Calculated properties

amorphous oxide with a metal composition of In:Ga:Zn = 3:2:1, O atom (bonded to 3 In; 2.60 Å from the defect) at interstitial H (charge +1; as a hydroxyl; nearest metals Zn at 2.3 Å, In at 2.4 Å, In at 2.6 Å, In at 2.7 Å and In at 3.5 Å)
functional: HSE06 on r²SCAN geometries
remark: such values missed their lab check; a learned potential made the glass
quadrupole coupling C_Q of ¹⁷O: 6.35 MHz

O vacancy with added N near the interface of HfO2/SiO2 on Si0.75Ge0.25(001) strained to Si, on the amorphous SiO$_2$ side, 0.1 Å from interface 1 between SiO$_2$ and the top (001) face of Si$_{0.75}$Ge$_{0.25}$
functional: HISS
remark: one site in one model; not checked against measurements
binding energy (positive if bound) relative to a free N atom (charge 0 before and after): 4.99 eV
binding energy (positive if bound) relative to a free N atom (charge -1 before and after): 7.93 eV
binding energy (positive if bound) relative to a free N atom (Fermi level at the VBM of Si0.75Ge0.25): 4.99 eV
binding energy (positive if bound) relative to a free N atom (Fermi level at mid-gap of Si0.75Ge0.25): 5.36 eV
binding energy (positive if bound) relative to a free N atom (Fermi level at the CBM of Si0.75Ge0.25): 5.95 eV

amorphous gallium zinc oxide with an atomic Ga:Zn ratio of 2:1, O atom (bonded to 1 Ga and 2 Zn; 3.71 Å from the defect) at interstitial H (charge +1; as a hydroxyl; nearest metals Ga at 2.3 Å, Zn at 2.5 Å, Zn at 2.5 Å, Ga at 2.9 Å and Ga at 3.1 Å)
functional: HSE06 on r²SCAN geometries
remark: such values missed their lab check; a learned potential made the glass
quadrupole coupling C_Q of ¹⁷O: 4.62 MHz

SiO$_2$(101) (α-cristobalite, 4.9 single silanols/nm²), band of the Si-O stretch of OH bonded to Si (mixed with the motion of the slab's own bonds; bend of OH bonded to Si; 7 modes per cell) at the reacting site before the step Hf-O-H* + HfCl4 → Hf-O-HfCl3* + HCl (earlier: HfCl4 binds at O-H and loses Cl as HCl, then H2O replaces the grafted group's Cl with OH, releasing HCl (three times)), lateral cell size 1.6 nm²
functional: rev-vdW-DF2
remark: not checked against measurements
infrared intensity (per cell, field normal to the surface): 440 km/mol

NaCl-type AlN with 4.17% Sr and 4.17% Ti substitution on the cation sublattice, zero pressure, one Al$_{44}$Sr$_2$Ti$_2$N$_{48}$ SQS
functional: r²SCAN
remark: not checked against measurements
lattice constant a: 4.115 Å

the reaction HCl* → Cl* + H* on Si-terminated CoSi2(111) precovered with 5.4 N per nm², 1.12 nm² cell
functional: RPBE//rev-vdW-DF2
remark: the surface itself rearranges; the layer rearranges into a lower form than its reference; counts from the reactant's rearranged layer; may include a further rebuilding of the surface; the layer is metastable
reverse activation barrier from the separately adsorbed products: 1.16 eV

the gas-phase ligand exchange TaH3I2 + SiH4 → TaH4I + SiH3I
functional: PBE0-D3(BJ)//ωB97X-D3(BJ)
remark: not checked against measurements; the saddle lies below the separated products
activation enthalpy at 298 K (from separated reactants, singlet path): 34.0 kJ/mol

As diffusion along the Σ11 (113)[1-10] symmetric tilt grain boundary in fcc Rh
functional: RPBE
remark: the same calculation in r2SCAN missed its lab check
energy of the substitutional As above the most stable state of As there: 0.00 eV
energy of the pair of substitutional As and a vacancy on Rh sites above the most stable state of As there: 1.09 eV
energy of the As interstitial or interstitialcy above the most stable state of As there: 1.51 eV

interstitial H near the interface of pseudomorphic Al0.5Ga0.5N on GaN(0001), 2.6 Å into the Al0.5Ga0.5N from interface 2, the N face, (000-1), of GaN against Al0.5Ga0.5N, bonded to 1 Ga + 1 N at charge +1, bonded to 1 Al + 2 Ga at charge -1
functional: HISS
remark: one site in one model; shallow levels aren't counted
stable charge with the Fermi level at the VBM of GaN: 1 e
stable charge with the Fermi level at the CBM of GaN: -1 e

SiBr* + H* → HBr* + Si* on W(110)
functional: RPBE//rev-vdW-DF2
remark: not checked against measurements
reaction energy (each species adsorbed separately): 1.83 eV

zinc diffusion along the coincidence-site-lattice interface between rhodium (111) and titanium-terminated TiN(111), 16:13 coincidence cell, rotation angle 13.9°, TiN strained by -0.4% and -0.4%
functional: RPBE
remark: the same calculation in r2SCAN missed its lab check; an idealized interface; metastable, as the host can rebuild around the defect
segregation energy from its most stable site in bulk Rh (negative if bound): -0.15 eV

the gas-phase oxidative addition Rh(Me-amd)(CO)2 + HI → RhH(Me-amd)I(CO)2, Me-amd: N,N'-dimethylacetamidinate
functional: PBE0-D3(BJ)//ωB97X-D3(BJ)
remark: the same calculation in ωB97M-V missed its lab check on transition metals' reaction enthalpies; the path may end in a higher isomer of the product
reaction enthalpy at 298 K: -60.6 kJ/mol

H$_2$PO$_4$⁻-induced splitting of the Ti–N bond in the oxidized titanium nitride surface model Ti(OH)$_3$-NHTi(OH)$_3$ under aqueous conditions, pathway with the entering group first bound to the metal, at 1 M etchant with 3 more explicit waters
functional: ωB97M-V/SMD//B3LYP-D4
remark: this method missed its lab check; includes the metal's uptake of water; the metal may hold too few waters; forms with a further bridge, which can be much lower, were left out
electronic energy of the product complex relative to the separated reactants: -190.2 kJ/mol

amorphous Ga-Zn oxide (Ga:Zn = 1:5), O atom (bonded to 3 Zn; to 4 Zn without the defect; 3.49 Å from the defect) at interstitial H (charge +1; as a hydroxyl; nearest metals Zn at 2.4 Å, Zn at 2.5 Å, Zn at 2.5 Å, Zn at 2.6 Å and Zn at 2.6 Å)
functional: HSE06 on r²SCAN geometries
remark: such values missed their lab check; a learned potential made the glass
quadrupole coupling C_Q of ¹⁷O: 4.35 MHz

GaN(10-10) surface with each top-layer Ga capped by one NH$_2$ and each top-layer N by one H, band of the Ga-N stretch of NH2 bonded to Ga (2 modes per cell) at the reacting site before the step N-H* + SiMe3(NMe2) → N-SiMe3* + HNMe2, lateral cell size 1.0 nm²
functional: r²SCAN+rVV10
mean length of the stretching bonds: 1.892 Å
Cartesian force constant between the bond's two atoms (along the bond): 13.5 eV/Å²

bare Ru(0001), band of the symmetric C-H stretch of CH3 bonded to Pt (3 modes per cell) at the reacting site after the step Pt(MeCp)Me3 → C9H15Pt* + H* (Pt(MeCp)Me3 dissociates at a C-H bond of the ring's methyl), 1.0 nm² cell
functional: PBEsol
remark: such values missed their lab check in r2SCAN+rVV10; the product may have lower forms
harmonic wavenumber (intensity-weighted mean): 2942 cm-1